Calculated properties

We ran r2SCAN on MAX-phase CGaV2 and found that its F_vib(50 K) is 64 meV per atom, its F_vib(100 K) is 62 meV per atom, its F_vib(200 K) is 53 meV per atom, its F_vib(298 K) is 36 meV per atom, its F_vib(600 K) is -52 meV per atom and its F_vib(1000 K) is -225 meV per atom.

We ran r2SCAN+rVV10 on Ba2Ca2SbAsO in I4mm and found that its F_vib(50 K) is 27 meV per atom, its F_vib(100 K) is 22 meV per atom, its F_vib(200 K) is 0.0 meV per atom, its F_vib(298 K) is -34 meV per atom, its F_vib(600 K) is -180 meV per atom and its F_vib(1000 K) is -434 meV per atom.

We ran r2SCAN+U on triclinic CoO8P2Ti in P-1 and found that its F_vib(50 K) is 92 meV per atom, its F_vib(100 K) is 91 meV per atom, its F_vib(200 K) is 84 meV per atom, its F_vib(298 K) is 72 meV per atom, its F_vib(600 K) is 1 meV per atom and its F_vib(1000 K) is -143 meV per atom.

We ran r2SCAN on Ca2B2O5 in P21/c and found that its F_vib(50 K) is 97 meV per atom, its F_vib(100 K) is 96 meV per atom, its F_vib(200 K) is 89 meV per atom, its F_vib(298 K) is 76 meV per atom, its F_vib(600 K) is 5 meV per atom and its F_vib(1000 K) is -141 meV per atom.

When hexagonal AgAsCa in P-62m is calculated with r2SCAN, the F_vib(50 K) is 24 meV per atom, the F_vib(100 K) is 19 meV per atom, the F_vib(200 K) is -5 meV per atom, the F_vib(298 K) is -40 meV per atom, the F_vib(600 K) is -190 meV per atom and the F_vib(1000 K) is -450 meV per atom.

We ran r2SCAN on A15 IrTi3 in Pm-3n and found that its F_vib(50 K) is 31 meV per atom, its F_vib(100 K) is 27 meV per atom, its F_vib(200 K) is 8 meV per atom, its F_vib(298 K) is -22 meV per atom, its F_vib(600 K) is -156 meV per atom and its F_vib(1000 K) is -394 meV per atom.

When tetragonal CuMnS4Zn2 in I-42m is calculated with r2SCAN, the F_vib(50 K) is 38 meV per atom, the F_vib(100 K) is 34 meV per atom, the F_vib(200 K) is 18 meV per atom, the F_vib(298 K) is -9 meV per atom, the F_vib(600 K) is -133 meV per atom and the F_vib(1000 K) is -355 meV per atom.

We ran r2SCAN+rVV10 on hexagonal BaCa3Te4 in P63/mmc and found that its F_vib(50 K) is 20 meV per atom, its F_vib(100 K) is 14 meV per atom, its F_vib(200 K) is -13 meV per atom, its F_vib(298 K) is -52 meV per atom, its F_vib(600 K) is -214 meV per atom and its F_vib(1000 K) is -489 meV per atom.

We ran r2SCAN on triclinic F7SbSr in P-1 and found that its F_vib(50 K) is 52 meV per atom, its F_vib(100 K) is 49 meV per atom, its F_vib(200 K) is 34 meV per atom, its F_vib(298 K) is 11 meV per atom, its F_vib(600 K) is -99 meV per atom and its F_vib(1000 K) is -303 meV per atom.

When triclinic PS4Sr in P-1 is calculated with r2SCAN+rVV10, the F_vib(50 K) is 45 meV per atom, the F_vib(100 K) is 41 meV per atom, the F_vib(200 K) is 24 meV per atom, the F_vib(298 K) is -3 meV per atom, the F_vib(600 K) is -124 meV per atom and the F_vib(1000 K) is -342 meV per atom.

We ran r2SCAN on NiIr7 in Fm-3m and found that its F_vib(50 K) is 27 meV per atom, its F_vib(100 K) is 23 meV per atom, its F_vib(200 K) is 4 meV per atom, its F_vib(298 K) is -27 meV per atom, its F_vib(600 K) is -166 meV per atom and its F_vib(1000 K) is -409 meV per atom.

We ran r2SCAN on rhombohedral F3O3Ru2 in R-3 and found that its F_vib(50 K) is 64 meV per atom, its F_vib(100 K) is 63 meV per atom, its F_vib(200 K) is 54 meV per atom, its F_vib(298 K) is 38 meV per atom, its F_vib(600 K) is -49 meV per atom and its F_vib(1000 K) is -220 meV per atom.